| formula | system | method | ²⁷Al quadrupolar coupling constant [MHz] | integrated spin magnetization in the atom's Voronoi volume [electrons] |
|---|---|---|---|---|
| corundum (Al2O3) | defect pair of Ge substituting for Al and C substituting for Al, charge +1, spin 1/2, about C3 symmetry, nucleus: Al with 6 O at 1.84 to 1.97 Å, 2.84 Å from the atom with the most spin, mean of 3 alike | r²SCAN on HSE06 geometries | 5.43 | 0.001 |
| 2H-AlN | defect pair of a N vacancy and Hf substituting for Al, charge -1, spin 1/2, about C1 symmetry, nucleus: Al with 3 N at 1.93 to 1.95 Å, 2.83 Å from the atom with the most spin | DD-PBE0 on HSE06 geometries | -5.19 | 0.164 |